DFT results

crystal	symmetry	system	theory	remark	result
AlH(CH₃)I* → Al(CH₃)I* + H* on the Al-terminated Al₃Ti(110) surface	-	-	rev-vdW-DF2	this method missed its lab check	forward activation barrier from the adsorbed reactant 0.37 eV; TS energy vs. gas-phase reactant -1.57 eV
isolated neutral Ne–Co atom pair	-	lowest electronic state found, unrestricted calculation	scalar-relativistic r2SCAN	-	⟨S^2⟩ at 0.45 Å separation 0.78; ⟨S^2⟩ at 0.5 Å separation 0.77; ⟨S^2⟩ at 0.6 Å separation 0.76; ⟨S^2⟩ at 0.7 Å separation 0.78; ⟨S^2⟩ at 0.8 Å separation 0.76; ⟨S^2⟩ at 0.9 Å separation 0.76
Ga₂Se₃ (monolayer, structure type α-In₂Se₃)	-	at -1% biaxial strain, uniform polarization reversal at fixed lattice, starting with the fourfold metal below and sixfold above, s is the path length over all atoms	r2SCAN+rVV10	not checked against measurements	height of the middle anion above the metals' mean at s = 0.32 Å 0.35 Å; height of the middle anion above the metals' mean at s = 0.66 Å 0.31 Å; height of the middle anion above the metals' mean at s = 0.99 Å 0.26 Å; height of the middle anion above the metals' mean at s = 1.25 Å 0.21 Å; height of the middle anion above the metals' mean at s = 1.63 Å 0.12 Å; height of the middle anion above the metals' mean at s = 1.95 Å 0.05 Å
CH2CHCCH2 adsorbed on Ir(211)	-	-	r2SCAN+rVV10//rev-vdW-DF2	the same calculation in rev-vdW-DF2 missed its lab check	formation energy referenced to gas-phase CH₄ and H₂ 2.57 eV
A-La₂O₃	-	Si on the La site, energetically preferred configuration in each charge state	HSE06	not checked against measurements	relaxation volume at charge +1, Fermi level at the top of the valence band -1.0 Å3; relaxation volume in charge state +1 with the Fermi level at the conduction band minimum -0.2 Å3; formation energy shift per percent of tensile biaxial (001) strain, q = +1, at EF = EV 250 meV/%; formation energy strain slope, uniaxial tension ∥ [100], q = +1, EF − E_VBM = 0 42 meV/%
GeCl₄ + SiH(CH₃)₃ → GeHCl₃ + SiCl(CH₃)₃ (gas-phase ligand exchange)	-	-	PW6B95-D3(BJ)//ωB97X-D3(BJ)	not checked against measurements	activation enthalpy at 298 K relative to the separated reactants on the singlet surface 134.4 kJ mol⁻¹
Si	Fd-3m, No. 227	ordered alloy with zinc at a site fraction x = 1/16 on the silicon sublattice, F-43m Si₁₅Zn cell, zero net charge, (111)[11-2] shear deformation with all other strains free to relax	r2SCAN	on a k-mesh that may miss the band edges	calculated band gap at 0% shear strain (highest occupied to lowest unoccupied level, zero if the dopant adds carriers) 0.00 eV; calculated band gap at 1.4% shear strain (highest occupied to lowest unoccupied level, zero if the dopant adds carriers) 0.00 eV; calculated band gap at 3.5% shear strain (highest occupied to lowest unoccupied level, zero if the dopant adds carriers) 0.00 eV; calculated band gap at 7% shear strain (highest occupied to lowest unoccupied level, zero if the dopant adds carriers) 0.00 eV; calculated band gap at 10.5% shear strain (highest occupied to lowest unoccupied level, zero if the dopant adds carriers) 0.00 eV; calculated band gap at 14% shear strain (highest occupied to lowest unoccupied level, zero if the dopant adds carriers) 0.00 eV
the gas-phase dissociative ionization e⁻ + SiF2(NMe2) → SiF(NMe2) + F⁺ + 2 e⁻	-	-	CCSD(T)//ωB97X-D3(BJ)	not checked against measurements	thermodynamic threshold (T = 0 K) 21.78 eV
monoclinic (P21/c) HfO2 with Sc on 6.25% of the cation sites and compensating vacancies on 1.56% of the O sites	-	stress-free, one quasi-random Hf30Sc2O63 cell	LDA	-	direction-averaged clamped-strain static permittivity 17.2; smallest principal value of εr^S (static) 14.3; ε2^S (static, ε1^S ≤ ε2^S ≤ ε3^S, principal values) 17.9; largest principal static relative permittivity ε^S 19.5
F-terminated m-HfO₂(-111) (18.3 F nm⁻²)	-	surface Hf atom (bonded to 3 O and 4 F, and to O of the adsorbate; 2.1 Å below the adsorbate-free surface's top heavy atom) beside intact adsorbed MeOH, surface concentration Γ = 0.76 nm⁻²	PBEsol ΔSCF on r2SCAN+rVV10 geometries	its lab check passed, but had no case like this; the surface is metastable, as it has a lower form; a bond of the surface opens; less sure for a transition metal in a compound	ΔEB(Hf 4f7/2) relative to the substrate line 0.96 eV
gas-phase reaction MoO2Cl2 + H2 → MoO2HCl + HCl	-	-	ωB97M(2)//PBE0-D3(BJ)	not checked against measurements	one-step enthalpic barrier at 298 K, measured from the isolated reactants 148.8 kJ mol⁻¹
hydrogen transfer from adsorbed SiH₂N(C(CH₃)(NCH₃))(CH₃) to the Si-terminated (111) face of NiSi₂ (forming SiHN(C(CH₃)(NCH₃))(CH₃)* + H*)	-	-	r2SCAN+rVV10//rev-vdW-DF2	the same calculation in rev-vdW-DF2 missed its lab check	forward activation barrier from the adsorbed reactant 0.52 eV